Calculated properties

According to rev-vdW-DF2//r2SCAN+rVV10, the reaction [C6H5N]H* + MoCp2H2 → [C6H5N]MoH(C5H5)2* + H2 (MoCp2H2 = bis(cyclopentadienyl)dihydridomolybdenum) at a full inhibitor layer of aniline (bound by aniline → C6H6N* + ½ H2; 4.5 per nm²), less one molecule per cell, on bare TiN(100) (1.78 nm² cell) (remark: not checked against measurements; other bonds change too) has an E(adsorbed products) − E(separated reactants) of 1.46 eV and an overall reaction energy, separated reactants to separated products of 1.39 eV.
According to DFT-r2SCAN, an O atom (bonded to 3 In and 1 Zn; 2.78 Å from the defect) at an O vacancy (charge +2; the missing O was bonded to 2 In, 1 Ga and 1 Zn; nearest metals In at 2.1 Å, Zn at 2.4 Å, Ga at 2.4 Å, In at 2.7 Å and In at 3.5 Å) in amorphous mixed oxide of indium, gallium and zinc in the atomic proportions 2:1:1 (remark: such values missed their lab check; a learned potential made the glass; the structure isn't a minimum in HSE06; the sign means little, as η is near 1) has a ¹⁷O QCC (C_Q) of 1.84 MHz and an EFG asymmetry parameter η of 0.93.
At the rev-vdW-DF2 level, CH3C(C)CHC(C)C on Ru(0001) shows a shortest interfacial C–Ru bond, adsorbate C to surface Ru of 1.97 Å and a maximum C–C bond distance in the adsorbate of 1.51 Å.
According to detailed balance with unit sticking on rev-vdW-DF2, NO on Ni(111) (remark: this method missed its lab check on binding energies) has a log10 k_des (s⁻¹) at 200 °C of -10.9, a log10 k_des (s⁻¹) at 300 °C of -6.1 and a log10 k_des (s⁻¹) at 400 °C of -2.7.
At the HSE06 on r2SCAN+rVV10 geometries level, cubic zinc-blende GaN with 16.7% of the cations substituted by Ca and 16.7% by Zr (stress-free, Ga32Ca8Zr8N48 SQS supercell, one configuration) (remark: not checked against measurements; sensitive to the k-mesh or electronic state) shows a total energy difference with respect to the wurtzite phase of 53.5 meV per formula unit.
According to PBEsol + Landauer transport, S substituting for Cu at the (211) twin boundary in θ-CuAl2 (1.36 solute atoms per nm²) (remark: the same calculation in r2SCAN missed its lab check on pure metals' clean boundaries; may include another fault beside the boundary; may not be converged) has an excess specific resistance relative to the clean boundary of 0.167 fΩ m², a specific resistance (resistance × area) of 1.03 fΩ m², a mean electron reflectance of 50.5 % and a conductance per area from the Landauer formula of 0.4886 ×10¹⁵ S/m².
At the HSE06 ΔSCF on r2SCAN+rVV10 geometries level, a Hf atom (in C2H7HfNO; bonded to O and N, and to 3 O of the surface) of the adsorbed product of the step (O)2Hf(NMe2)2* + H2O → (O)2Hf(NMe2)(OH)* + HNMe2 (earlier: Hf(NMe2)4 binds at O-H and loses NMe2 as HNMe2, then the grafted group loses NMe2 as HNMe2 to another O-H) on (-111)-oriented monoclinic HfO2 after surface hydroxylation (2.3 × 10¹⁴ terminal and 2.3 × 10¹⁴ bridging OH groups/cm²) (adsorbed at a surface density of 0.76 × 10¹⁴ per cm²) (remark: its lab check passed, but had no case like this; its calibration, in a metal, may not carry over; the product may have lower forms; less sure for a transition metal in a compound) shows a binding energy Eb of the hafnium 4f7/2 level with respect to the vacuum level of the surface without adsorbates (calibrated to one measured line) of 20.94 eV.
At the r2SCAN with semicore states level, an O atom (bonded to 1 In, 1 Ga and 1 Zn at 1.82 to 2.10 Å) in amorphous mixed oxide of indium, gallium and zinc in the atomic proportions 1:1:2 (undefected host, quenched structure no. 2) (remark: such values missed their lab check; a learned potential made the glass) shows a ¹⁷O QCC (C_Q) of 4.74 MHz.
According to DFT-r2SCAN, an O atom (bonded to 1 In, 1 Ga and 2 Zn; 2.98 Å from the defect) at an O vacancy holding two H (charge 0; as two H on metals; the missing O was bonded to 1 Ga and 3 Zn; nearest metals Ga at 1.8 Å, Zn at 2.0 Å, Zn at 2.2 Å, Zn at 2.2 Å and Ga at 3.0 Å) in amorphous mixed oxide of indium, gallium and zinc in the atomic proportions 1:3:2 (remark: such values missed their lab check; a learned potential made the glass) has a ¹⁷O QCC (C_Q) of -2.79 MHz and an EFG asymmetry parameter η of 0.19.
At the harmonic transition-state theory on rev-vdW-DF2 level, the reaction N2O* → N2* + O* on Ir(111) (remark: this method missed its lab check on barriers) shows a log10 of the rate constant of the forward reaction in s⁻¹ at 200 °C of 12.9, a log10 of the rate constant of the forward reaction in s⁻¹ at 300 °C of 12.9, a log10 of the rate constant of the forward reaction in s⁻¹ at 400 °C of 12.9, a log10 of the site-normalized backward rate constant in s⁻¹ at unit coverages, 300 °C of -7.7 and a reactive sticking coefficient at 300 °C (log10) of 0.0.
At the r2SCAN+rVV10 level, one Ga atom on free-standing pristine monolayer 1T-ZrS2 (at the transition state for passing through) shows an out-of-plane distance from the center plane of the sheet of 0.21 Å, an atoms-in-molecules (AIM) charge on Ga of 0.93 e, a minimum Ga–S separation of 2.18 Å, a minimum Ga–Zr separation of 2.56 Å and an energy penalty for distorting the sheet of 4.69 eV.
At the HSE06-D3(BJ)//r2SCAN+rVV10 level, the reaction N-H* + HfI4 → N-HfI3* + HI at a full inhibitor layer of acetylacetone (enol) (bound by Hacac + NH2* → C5H7O2* + NH3; 3.4 per nm²), less one molecule per cell, on a-Si3N4 with 4.3 NH2/nm² and 4.3 NH/nm² (1.16 nm² supercell) (remark: not checked against measurements; from a constrained structure, not a true saddle; its edge-sharing tetrahedra may be unusually reactive; one patch of a glass that a learned potential made; the slab has a lower form) shows a transition-state energy relative to the separated reactants of 0.85 eV, a reaction barrier from the adsorbed state of 2.63 eV and a transition-state energy difference between the inhibited and uninhibited surfaces (inhibited − uninhibited, each at its best site) of 2.67 eV.
At the transition-state theory on optB88-vdW//r2SCAN+rVV10 level, the reaction C4H11O3Si* + H* → Si(nBu)(OH)3 at a full inhibitor layer of butyltrihydroxysilane (bound by Si(nBu)(OH)3 + H* → SiC4H11O2* + H2O; 2.8 per nm²) on a-SiO2 with a surface OH coverage of 4.1 per nm² (1.45 nm² supercell) (remark: r2SCAN+rVV10 missed its lab check on layers' densities and losses; a higher saddle may lie on the way; one patch of a glass that a learned potential made; the saddle covers only part of the step; the slab has a lower form) shows a log10(r_net / s⁻¹) per site at 150 °C, competing reactions neglected of -14.8, a log10(r_net / s⁻¹) per site at 250 °C, competing reactions neglected of -8.0, a log10(r_net / s⁻¹) per site at 350 °C, competing reactions neglected of -3.4 and a log10(r_net / s⁻¹) per site at 450 °C, competing reactions neglected of -0.1.
According to HSE06 ΔSCF on r2SCAN geometries, an O atom (neighbours Zn at 1.91 Å (which has 4 O), Zn at 1.98 Å (4 O), In at 2.10 Å (4 O); 1.74 Å from the defect) at an O vacancy (charge +2; the missing O was bonded to 2 In and 2 Zn; nearest metals In at 2.2 Å, Zn at 2.2 Å, Zn at 2.2 Å, In at 2.3 Å and Zn at 3.6 Å) in amorphous mixed oxide of indium, gallium and zinc in the atomic proportions 5:1:6 (remark: not checked against measurements; a learned potential made the glass; includes a lasting rearrangement of the glass; without the cell's charged background, about 0.2 eV higher per unit of positive charge) has a XPS chemical shift ΔEb of the O 1s level relative to its mean in the defect-free film of 0.10 eV.
According to PBEsol (partly with r2SCAN force constants) + T-matrix and Boltzmann transport, F substituting for O in alpha-aluminum(III) oxide (defect charge -1, off-center F resembling an interstitial next to a vacancy, scattering by free carriers excluded, 1e20 defects per cm³, mean over crystal directions) (remark: the same calculation in r2SCAN missed its lab check on dopants that give free carriers; the defect's scattering is probably a little low) has a reduction in lattice thermal conductivity at 300 K of 33 % and an additional thermal resistivity at 300 K of 14 m K/kW.
According to LAK on r2SCAN geometries, an O atom (bonded to 2 Ga and 1 Zn; 2.48 Å from the defect) at interstitial H (charge -1; as H on metal; nearest metals Ga at 1.7 Å, In at 2.3 Å, Ga at 2.5 Å, Ga at 2.6 Å and Zn at 3.1 Å) in a-InGaZnO4 (cooling rate 270 K/ps) (remark: such values missed their lab check; a learned potential made the glass; usually not the lowest form at this charge) has a ¹⁷O QCC (C_Q) of 4.55 MHz.
According to HSE06 ΔSCF on r2SCAN+rVV10 geometries, a surface O atom (bonded to 4 Mg, and to Si of the adsorbate; 0.5 Å above the adsorbate-free surface's top heavy atom) beside reacted SiMe3Cl (split into C3H9Si (on O) and Cl (on Mg)) on bare MgO(100) (coverage 0.71 per nm²) (remark: its lab check passed, but had no case like this; other products may be lower) has a binding energy Eb of the oxygen 1s level with respect to the vacuum level of the surface without adsorbates (calibrated to one measured line) of 535.73 eV and an O 1s chemical shift referenced to the substrate's own O 1s line of 2.03 eV.
According to LAK on r2SCAN geometries, an In atom (bonded to 5 O; to 6 O without the defect; 3.94 Å from the defect) at an O vacancy holding one H (charge -1; as H on metal; the missing O was bonded to 1 In, 2 Ga and 1 Zn; nearest metals Zn at 1.8 Å, In at 2.2 Å, Ga at 2.4 Å, Ga at 3.1 Å and Zn at 3.4 Å) in amorphous mixed oxide of indium, gallium and zinc in the atomic proportions 1:2:1 (remark: such values missed their lab check, which had only other elements; a learned potential made the glass; it may ionize in a larger cell; metals trap two of the electrons, and in HSE06 such forms are almost never as stable as charge +1; the sign means little, as η is near 1) has a C_Q(¹¹⁵In) of -237 MHz.
At the HSE06 on r2SCAN+rVV10 geometries level, a vacuum-separated ZrO2 (010) slab containing 8 cation planes and constructed from the non-centrosymmetric orthorhombic structure (space group Pca2_1) (unpassivated film, lattice optimized in the film plane, pre-relaxation areas, c is the polar axis) (remark: not checked against measurements; the k-mesh can miss a band edge) shows an ionization energy averaged over both surfaces of 8.14 eV, a χ (mean of both faces) of 2.99 eV and a theoretical energy band gap (counting any surface states) of 5.15 eV.
According to PBE0-D3(BJ)//ωB97X-D3(BJ), an intermediate of the gas-phase oxidative addition NbCp(CO)3 + H2 → NbH2Cp(CO)3 (singlet, with both the reactant and the product bonds) (remark: not checked against measurements) has a relative enthalpy at 298 K (vs. separated reactants) of -84.1 kJ/mol.
According to DD-PBE0 on HSE06 geometries, a substitutional Sn impurity adjacent to the F interstitial in elemental silicon (charge 0, spin 1/2, about Cs symmetry, nucleus: F with 1 Si at 1.66 Å and 1 Sn at 2.20 Å, part of the defect, 2.2 Å from the atom with the most spin) (remark: this charge is never the stable one; probably depends on the cell's size) has a Fermi contact hyperfine constant for ¹⁹F of 196 MHz, an axial component b of the fluorine-19 hyperfine interaction (A∥ = a_iso + 2b) of 6.18 MHz and a ∫(ρ↑ − ρ↓) dV over the atom's Voronoi cell of 0.021 electrons.
At the ωB97M-V without VV10//ωB97X-D3(BJ) level, gaseous RhMe(CO)3 (name: tricarbonyl(methyl)rhodium) (remark: not checked against measurements) shows an electronic contribution to the mean static polarizability of 14.1 Å3.
At the r2SCAN ΔSCF on r2SCAN+rVV10 geometries level, a Si atom (in Cl3Si; bonded to 3 Cl, and to O of the surface) of reacted SiCl4 (split into Cl3Si (on O) and Cl (on Mo)) on O-covered Mo(110) (0.50 ML, threefold sites, 2×1) (adsorbed at a surface density of 0.89 × 10¹⁴ per cm²) (remark: its lab check passed, but had no case like this; other products may be lower) shows a Si 2p3/2 BE (vs. EF, one-point calibration to experiment) of 103.42 eV.
At the RPBE level, interstitial O at the coincidence interface of tetragonal MoSi2(110) with N-terminated TiN(111) (interfacial solute density of one atom per 0.71 nm², 4:9 surface cells in coincidence at 0.1°, TiN side strained by 0.9% and 0.6%) (remark: the same calculation in r2SCAN missed its lab check; an idealized interface, with no sites tried inside the TiN; the fracture surfaces are metastable) shows a Rice-Wang embrittlement energy per solute atom, signed negative for embrittlers and positive for cohesion enhancers, solute ending up on the MoSi2 fracture surface of -0.96 eV.
According to transition-state theory on optB88-vdW//r2SCAN+rVV10, the reaction C3H7Cl2Si* + H2O → C3H8Cl2Si + OH* at a full inhibitor layer of trichloro(propyl)silane (bound by Si(nPr)Cl3 → SiC3H7Cl2* + Cl*; 2.0 per nm²) on clean (111) facet of Cu (1.48 nm² slab cell, gas phase at 10 Pa) (remark: r2SCAN+rVV10 missed its lab check on layers' densities and losses) has a log10 of the back-reaction rate constant in s⁻¹ at 250 °C of 4.7, an Ea for desorption of the gaseous product (Arrhenius, 250 °C) of 0.81 eV, a common logarithm of k_des in s⁻¹ for the volatile product at 250 °C of 9.1 and a log10 of the probability of reaction per gas-surface collision at 250 °C of -11.3.
At the ωB97M-V/SMD//B3LYP-D4 level, the second transition state in the aqueous cleavage of the Si-N bond of Si(NH2)3-N(SiH3)2 (a cluster model of silicon nitride) by water (helped by ethylenediamine) (3 further explicit waters, etchant at 1 mol/L, associative path; at this point: H transfer) shows a Si-N WBO (bond to leaving group) of 0.65, an intrinsic atomic orbital (IAO) charge on the Si center of 1.68 e and a q_IAO(leaving N) of -1.32 e.
At the RPBE on r2SCAN+rVV10 geometries level, one Mg atom on free-standing monolayer 1T-ZrS2 with one S vacancy in the upper face (remark: the same calculation in r2SCAN+rVV10 missed its lab check) shows a saddle-point energy for passing through, measured from the free-atom limit of 0.94 eV and an ETS for penetration vs. adatom on the pristine sheet of 2.40 eV.
At the a collision-limit estimate on PBE0-D3(BJ) level, the gas-phase reaction Al(CH2Ph)Cl2 → AlCl2 + CH2Ph (remark: not checked against measurements) shows a log10(k∞,max/s⁻¹) at 200 °C of -11.5, a log10(k∞,max/s⁻¹) at 300 °C of -6.1 and a log10(k∞,max/s⁻¹) at 400 °C of -2.3.
At the rev-vdW-DF2 level, a 0°-aligned PtSe2-on-GaSe heterobilayer in the AbbA CaB registry (stacking sequence read from the bottom up, capital letters denote anions, lattice-matched by strain) (remark: not checked against measurements) shows a potential step ΔV (upper minus lower vacuum) of -120.4 mV, an interlayer shear frequency ωS in the rigid-layer model of 14.6 cm⁻¹ and a LB mode frequency (rigid-layer approximation) of 25.4 cm⁻¹.
At the DFT-r2SCAN level, interstitial H in amorphous Ga-Zn oxide (Ga:Zn = 5:1) (charge +1, as a hydroxyl whose O is bonded to Ga at 1.92 Å, Ga at 1.95 Å, with the next O 1.68 Å from H) (remark: a learned potential made the glass; this method's wavenumbers just missed their lab check) shows a calculated harmonic O-H stretch frequency of 3168 cm⁻¹, an O–H bond length of 0.993 Å and a net atomic charge of H from Bader analysis of 0.63 e.
At the RPBE//rev-vdW-DF2 level, the Al(N,N'-dimethylacetamidinate)(CH3) fragment on Al/Co-terminated CoAl(110) (Me-amd: N,N'-dimethylacetamidinate) (remark: the same calculation in rev-vdW-DF2 missed its lab check) shows a reaction energy to form it from solid aluminum and gaseous CH4, NH3 and H2 of 4.51 eV.
According to DFT-r2SCAN, interstitial He atom at a coherent twin interface on the (111) plane of zinc monoselenide (F-43m) (rotational twin, defect charge q = 0) has a Bader charge of He at the lowest-energy site in the fault of -0.06 e, a nearest-neighbour distance of He at the lowest-energy site in the fault of 2.591 Å, a Bader charge of He far from the fault of -0.06 e, a dNN(He) far from the fault of 2.509 Å and a relaxation volume at a bulk-like site far from the fault plane of 4.4 Å3.